Calculated properties

At the r2SCAN on PBEsol geometries level, randomly placed W atoms on Cu sites in copper (Fm-3m) (c = 2.9/100 per lattice site) shows a DOS at E<sub>F</sub> of 0.33 states/(eV atom).
At the rev-vdW-DF2//r2SCAN+rVV10 level, HBr on 1 ML Cl-capped Ge(111) (one Cl atop each top Ge) (molecular adsorption, coverage 0.80 nm⁻²) (remark: not checked against measurements) shows an electronic adsorption energy ΔE<sub>ads</sub>, exothermic negative of -0.14 eV.
According to r²SCAN, a Si-for-Ta substitution (Si<sub>Ta</sub>) in tantalum nitride (P-62m) (lowest-energy inequivalent site) (remark: not checked against measurements; may not be converged with the cell's size) has a solution energy of Si relative to bulk Si and bulk Ta of 2.92 eV.
According to r²SCAN, Zn diffusion along the Σ3 (112)[1-10] symmetric tilt grain boundary in bcc Mo (remark: this method missed its lab check) has an energy of substitutional Zn above the most favourable Zn configuration there of 0.00 eV and a relative stability of the Zn_Mo–V_Mo pair (energy above the most stable Zn state there) of 2.55 eV.
At the ωB97M(2) with measured sublimation enthalpies level, the reaction Rh(hfac)(CO)2(g) + 10 H2O(g) → Rh(s) + 7 CO2(g) + 15/2 H2(g) + 6 HF(g) (hfac: hexafluoroacetylacetonate) (remark: the same calculation in ωB97M-V missed its lab check) shows a ΔH<sub>rxn</sub>(298 K) of -0.89 eV.
At the r2SCAN on r2SCAN+rVV10 geometries level, a surface O atom (bonded to H and Zn, and to Si of the adsorbate; donating an H bond to O; 0.7 Å above the adsorbate-free surface's top heavy atom) beside intact adsorbed SiH2Cl2 on hydroxylated wurtzite ZnO(0001) (5.6 bridging OH/nm²) (adsorbate coverage of 0.92 per nm²) (remark: the slab has an unscreened polarization field; at best metastable, as a reacted form is lower; a bond of the surface opens) shows a Bader charge on O in the ground state of -1.48 e and a net Bader charge of the core-ionized oxygen atom, core-hole charge included of -0.90 e.
At the r2SCAN+rVV10//rev-vdW-DF2 level, the ligand-dissociation step Ru(cyclo[CCHCHCHCH])(C<sub>2</sub>H<sub>5</sub>)(CO)<sub>2</sub>* ⟶ Ru(C<sub>2</sub>H<sub>5</sub>)(CO)<sub>2</sub>* + cyclo[CCHCHCHCH]* at the Ru(10-11) surface (remark: this method puts whole depositions too far uphill; a ligand is bound by another atom than usual; an adsorbate's ring lies on the surface, and has nearly left its metal) shows a ΔE<sub>rxn</sub> (species adsorbed separately) of -0.05 eV.
According to r2SCAN+rVV10, the band of the rock of CH3 bonded to Si (the highest in wavenumber of 3 such; 2 modes per cell) at the reacting site after the step SiMe2(NMe2)2 → SiMe2(NMe2)* + NMe2* on bare (-111) surface of monoclinic HfO<sub>2</sub> (slab model with a cell area of 1.3 nm²) (remark: not checked against measurements; the product may have lower forms) has an IR intensity per cell with the field normal to the surface of 2.3 km/mol.
According to GGA-PBEsol, the band of the umbrella of CH3 bonded to C (mixed with the wag of CH2 bonded to C and O; 2 modes per cell) at the reacting site after the step O-H* + SiMe3(OEt) → O-SiMe2(OEt)* + CH4 on a-SiO<sub>2</sub> surface at a coverage of 4.1 OH/nm² (slab model with a cell area of 1.5 nm²) (remark: not checked against measurements; one small patch, and a learned potential made the glass; the product may have lower forms; rough, from few k-points) has a total in-plane IR intensity per cell (both components added) of 26 km/mol.
At the HSE level, a-Al<sub>2</sub>O<sub>3</sub>/a-SiO<sub>2</sub> interface with a nearby oxygen vacancy (4.7 Å from interface 1 in a-SiO<sub>2</sub>, coordinated by 2 Si) (remark: one site in one model; a metastable level; the carrier is trapped on other atoms nearby; its rebonding leaves an atom further out short of a bond; this method missed its lab check) shows a Fermi level above the amorphous Al<sub>2</sub>O<sub>3</sub> VBM at which charge states +2 and +1 have equal formation energy of 3.25 eV, a thermodynamic transition level (+2/+1), energy below the conduction band minimum of amorphous Al<sub>2</sub>O<sub>3</sub> of 2.18 eV, a thermodynamic transition level (+2/+1), energy below the conduction band minimum of amorphous SiO<sub>2</sub> of 3.70 eV, a Fermi level above the amorphous Al<sub>2</sub>O<sub>3</sub> VBM at which charge states +1 and 0 have equal formation energy of 1.36 eV and a thermodynamic transition level (+1/0), energy below the conduction band minimum of amorphous Al<sub>2</sub>O<sub>3</sub> of 4.08 eV.
At the rev-vdW-DF2 on r2SCAN+rVV10 geometries level, the reaction S-S + CH3OH → S-OCH3 + H-S of one molecule with one S-S bond in amorphous GeS2 (at one 2.06 Å bond picked for a low product, with the attacked S bonded to 1 S and 1 Ge, and the leaving S to 1 S and 1 Ge at an angle of 95° to the bond) (remark: not checked against measurements; a learned potential made the glass) shows a reactant complex energy with respect to the isolated molecule and the empty glass of -0.36 eV.
According to HSE06 on r2SCAN geometries, an O atom (bonded to 4 Zn; 2.85 Å from the defect) at an O vacancy holding one H (charge +1; as H on metal; the missing O was bonded to 1 Ga and 3 Zn; nearest metals Zn at 1.9 Å, Ga at 2.0 Å, Zn at 2.0 Å, Zn at 2.4 Å and Zn at 3.1 Å) in amorphous oxide of Ga and Zn in the atomic ratio 1:5 (remark: such values missed their lab check; a learned potential made the glass; the sign means little, as η is near 1) has a C_Q(¹⁷O) of -3.29 MHz.
According to r²SCAN, a Ga atom (bonded to 5 O; 3.25 Å from the defect) at an O vacancy with one H 2.1 Å away (charge -1; as H on metal; the missing O was bonded to 1 In and 2 Ga; the metals nearest to the vacant site are Ga at 1.6 Å, Ga at 1.6 Å, In at 2.3 Å, Ga at 3.5 Å and Ga at 3.8 Å) in amorphous indium gallium zinc oxide with an atomic ratio of In:Ga:Zn = 2:3:1 (remark: such values missed their lab check; a learned potential made the glass; metals trap two of the electrons, and in HSE06 such forms are almost never as stable as charge +1) has a C_Q (e²qQ/h) of ⁷¹Ga of 15.1 MHz and an EFG asymmetry parameter η of 0.25.
According to HSE, a Nb-for-Zr substitution (Nb<sub>Zr</sub>) in monoclinic zirconia (P2<sub>1</sub>/c) (M<sub>tot</sub> = 1 μ_B at q = 0, M<sub>tot</sub> = 2 μ_B at q = -1) has an E(0/-) - E<sub>VBM</sub> of 4.46 eV and an E<sub>CBM</sub> - E(0/-) of 0.83 eV.
At the LAK on r2SCAN geometries level, an O atom (bonded to 2 In and 1 Zn; 2.22 Å from the defect) at interstitial H (charge -1; as a hydroxyl; nearest metals In at 2.5 Å, Zn at 2.7 Å, Zn at 2.7 Å, In at 3.6 Å and Ga at 3.6 Å) in amorphous InGaZnO4 of low density (4.75 g/cm³) (remark: such values missed their lab check; a learned potential made the glass; metals trap two of the electrons, and in HSE06 such forms are almost never as stable as charge +1) shows a C_Q(¹⁷O) of 4.94 MHz.
According to HSE, hydrogen interstitial (H_i) in amorphous Ga<sub>2</sub>O<sub>3</sub> (180-atom cell, configuration 3) (remark: a learned potential made the glass; the activation energy is too high, to judge by measurements) has a long-range migration barrier from the lowest-energy site, charge state +1 of 1.06 eV.
At the r2SCAN+rVV10//rev-vdW-DF2 level, CF<sub>2</sub>O* → CF<sub>2</sub>* + O* on Pt(111) (remark: not checked against measurements) shows a ΔE<sub>rxn</sub> (species adsorbed separately) of 0.11 eV.
According to r2SCAN on r2SCAN+rVV10 geometries, an F atom (in C5HF6O2; bonded to C; one of 6 alike) of reacted hexafluoroacetylacetone (enol) (split into C5HF6O2 (on Cu) and H (on O)) on pristine Cu<sub>2</sub>O(111) (adsorbate coverage of 0.81 per nm²) (remark: another termination may be more stable; the surface is metastable, as it has a lower form; includes a rearrangement of the slab; other products may be lower; less sure, as electrons probably drifted into a level that the hole pulls down) has a net Bader charge of the core-ionized fluorine atom, core-hole charge included of 0.07 e and an extra electrons in the adsorbate's Bader volumes with the core hole relative to the ground state (overestimate of charge transfer) of 0.25.
According to a collision-limit estimate on CCSD(T)//PBE0-D3(BJ), the gas-phase reaction Pb(NMe2)4 → Pb(NMe2)3 + NMe2 (remark: not checked against measurements; the program warned about an electronic state) has a log10(k∞,max/s⁻¹) at 200 °C of 9.1, a log10(k∞,max/s⁻¹) at 300 °C of 11.2 and a log10(k∞,max/s⁻¹) at 400 °C of 12.7.
At the r2SCAN+rVV10 with HSE06 band edges level, an Au-for-Cd substitution (Au<sub>Cd</sub>) in ordered Mg<sub>0.75</sub>Cd<sub>0.25</sub>Te (P-43m) (atomically ordered alloy, each species in equilibrium with its pure elemental phase) (remark: not checked against measurements) shows a midgap formation energy of 1.75 eV and a q minimizing the formation energy E<sub>f</sub>(q) at E<sub>F</sub> = E<sub>g</sub>/2 above the VBM of -1 e.
At the r2SCAN ΔSCF on r2SCAN+rVV10 geometries level, a surface Al atom (bonded to F and 3 N; 1.7 Å below the adsorbate-free surface's top heavy atom) beside intact adsorbed InMe3 on AlN(0001), with three F for every four top Al atoms (coverage 1.00 per nm²) (remark: its lab check passed, but had no case like this; the slab has an unscreened polarization field; partly dissociated, with a bond stretched by over 18%; the slab's own field lowers the top's lines by roughly 0.55 eV against the substrate's; its calibration, in a metal, may not carry over; at best metastable, as a reacted form is lower; a bond of the surface opens) shows a binding energy E<sub>b</sub> of the aluminum 2p3/2 level with respect to the vacuum level of the surface without adsorbates (calibrated to one measured line) of 79.56 eV.
At the HSE level, a •N≡Ga3 dangling bond with an added F, near the interface of SiO<sub>2</sub> on polar-face GaN (1.1 Å from the SiO<sub>2</sub>/N-face GaN(000-1) interface (interface 2), on the GaN side) (remark: one site in one model) shows a net spin moment, q = 0 of 0.00 μB, a d<sub>min</sub> of the F atom (bond to N, q = 0) of 1.423 Å and an IAO charge on the fluorine atom (q = 0) of -0.17 e.
According to HSE, the Ge-N pair (Ge<sub>Al</sub>–N<sub>O</sub>) in α-alumina (charge -1, spin 1/2, about C1 symmetry, nucleus: O with 3 Al at 1.79 to 1.91 Å, 2.39 Å from the atom with the most spin) (remark: this charge is never the stable one) has a Fermi contact hyperfine coupling a<sub>iso</sub> of ¹⁷O of -82.9 MHz, an A<sub>dip</sub>(¹⁷O) (A∥ = A<sub>iso</sub> + 2A_dip) of -14.1 MHz, a ¹⁷O nuclear quadrupole coupling e²Qq/h of 2.73 MHz, an EFG asymmetry parameter η of 0.68, a ∫(ρ↑ − ρ↓) dV over the atom's Voronoi cell of 0.095 electrons and a s contribution to the site's PAW-sphere spin magnetisation of 0.009 electrons.
According to CCSD(T)//ωB97X-D3(BJ), the gas-phase reaction MoOCl<sub>3</sub> + HN(CH<sub>3</sub>)<sub>2</sub> → MoO(N(CH<sub>3</sub>)<sub>2</sub>)Cl<sub>2</sub> + HCl (remark: the same calculation in ωB97M-V missed its lab check on transition metals' reaction enthalpies) has a molar reaction enthalpy Δ<sub>r</sub>H at T = 298 K of -12.4 kJ/mol.
At the PBE0-D3(BJ)/SMD//B3LYP-D4 level, the aqueous cleavage of the Si-O bond of Si(OSiH3)2(OH)-OH (a cluster model of SiO2) by two HF (3 further explicit waters, etchant at 1 mol/L, its parts already together, associative path) (remark: this method missed its lab check; the change with temperature is unreliable) shows a log10 k (Eyring, per bond, k in s⁻¹, 80 °C, 1 M preassociated etchant) of 1.4.
At the r²SCAN level, a Rh-for-Si substitution (Rh<sub>Si</sub>) in silicon carbodiimide nitride (Aea2) shows a d<sub>NN</sub>(Rh–N) at q = -1 of 1.98 Å, a displacement of Rh from the lattice site in charge state -1 of 0.45 Å, a d<sub>NN</sub>(Rh–N) at q = -3 of 2.16 Å, a displacement of Rh from the lattice site in charge state -3 of 0.86 Å, a d<sub>NN</sub>(Rh–C) at q = -4 of 1.97 Å and a displacement of Rh from the lattice site in charge state -4 of 1.04 Å.
At the r²SCAN level, an O atom (bonded to 1 In and 3 Zn; 3.29 Å from the defect) at an O vacancy (charge +2; the missing O was bonded to 2 In and 1 Zn; nearest metals Zn at 2.1 Å, In at 2.5 Å, In at 2.5 Å, Zn at 2.6 Å and In at 3.4 Å) in amorphous In-Zn oxide (In:Zn = 5:1) (remark: such values missed their lab check; a learned potential made the glass) shows a C_Q(¹⁷O) of 1.17 MHz and an EFG asymmetry parameter η of 0.53.
At the HISS level, the Sc-vacancy pair (Sc<sub>Si</sub>–V<sub>Si</sub>) in 4H-silicon carbide (P6<sub>3</sub>mc) (kk configuration on Si sites, total magnetic moment 2 μ_B for q = -1 and 3 μ_B for q = -2, metastable configuration for q = -2) (remark: the same atoms are lower as another defect; the spin is unsure; a lower electronic state was found; the pair isn't bound at some charges; such values missed their lab check) shows a vertical absorption energy for exciting an electron from the defect at charge -2 to the conduction band of 1.79 eV and a vertical emission energy for radiative capture of a hole by the defect in charge state -2 of 1.89 eV.
At the r2SCAN+rVV10//rev-vdW-DF2 level, the reaction IrH(PF3)4* → IrH(PF3)3* + PF3* on Ir(111) precovered with 5.0 O per nm² (1.61 nm² cell) (remark: the same calculation in rev-vdW-DF2 missed its lab check on clean surfaces' barriers; the saddle is mainly another motion than the bond's breaking) shows an E<sub>a</sub> from the adsorbed reactant of 0.53 eV.
According to CCSD(T)//ωB97X-D3(BJ), the exchange reaction WH<sub>2</sub>Br<sub>3</sub>(g) + AlH<sub>3</sub>(g) → WH<sub>3</sub>Br<sub>2</sub>(g) + AlH<sub>2</sub>Br(g) (remark: not checked against measurements; strong spin-orbit coupling is left out) has a molar reaction enthalpy Δ<sub>r</sub>H at T = 298 K of -44.2 kJ/mol.
At the rev-vdW-DF2 with HSE06 band edges level, N on S's site in galena (PbS) (Fm-3m) (with the pure elements as reservoirs) (remark: not checked against measurements) shows a midgap formation energy of 3.04 eV and a q minimizing the formation energy E<sub>f</sub>(q) at E<sub>F</sub> = E<sub>g</sub>/2 above the VBM of -1 e.
At the HSE06//r2SCAN+rVV10 level, the reaction HCl(g) → HCl(surface, split or whole) on surface-hydroxylated bixbyite Y<sub>2</sub>O<sub>3</sub>(111) (3.1 × 10¹⁴ bridging OH/cm²) after HCl uptake of 3.1 × 10¹⁴ cm⁻² (in-plane supercell area: 1.94 nm2) (remark: not checked against measurements; a rebuilt layer, which a real surface needn't reach) shows an average reaction energy from zero to this coverage of -2.13 eV and an incremental reaction energy, averaged from 2.1 per nm² up to this coverage of -1.83 eV.